A-type lanthanum oxide, pair made of a substitutional N impurity at the O site and a vacant O site, lowest-energy structure taken separately for each charge | r2SCAN meta-GGA (remark: not checked against measurements) | lowest principal elastic dipole moment at charge -1 and EF = Ev (positive sign: defect expands the lattice): 4.6 eV | middle eigenvalue of the elastic dipole tensor, charge state -1, EF at the valence band maximum (positive for lattice expansion): 10.2 eV | maximum principal elastic dipole, charge -1, EF − E_VBM = 0 (positive for expansion): 10.5 eV
*BHBr → *BH + *Br over Mo(321) | optB88-vdW//rev-vdW-DF2 (remark: the same calculation in rev-vdW-DF2 missed its lab check) | activation barrier relative to the adsorbed reactant: 0.11 eV
reaction RhCp(CO)2* + O* → Rh(cyclo[CCHCHCHCH])(CO)2* + OH* on Rh(211) | harmonic transition-state theory on r2SCAN+rVV10//rev-vdW-DF2 (remark: the same calculation in rev-vdW-DF2 missed its lab check on barriers; a bond is so stretched that an adsorbate may be little more than its pieces; the barrier may be far too high, as the path may not begin at the reactant's lowest pose; the slab's lower magnetic state isn't used) | log10(kf/s⁻¹) at 200 °C, per site at unit coverages: -1.5 | log10(kf/s⁻¹) at 300 °C, per site at unit coverages: 1.1 | log10(kf/s⁻¹) at 400 °C, per site at unit coverages: 2.9
TiN/Al₀.₆₇Sc₀.₃₃N/TiN stack in short circuit ((0001)-oriented wurtzite film, Ti-terminated (111) electrodes), 8 cation planes thick, ordered alloy with zigzag chains of the rarer cation, at +1% biaxial strain, rock-salt TiN strained to fit the film, abrupt single-domain model, at the interface that the polarization points away from | r2SCAN+rVV10 (remark: not checked against measurements) | areal density of N(film)–Ti(electrode) contacts: 24.8 per nm² | d_min(N_film–Ti_electrode): 2.22 Å | average N(film)–Ti(electrode) bond length: 2.31 Å | areal density of Al(film)–Ti(electrode) contacts: 14.2 per nm² | d_min(Al_film–Ti_electrode): 2.62 Å | average Al(film)–Ti(electrode) bond length: 2.86 Å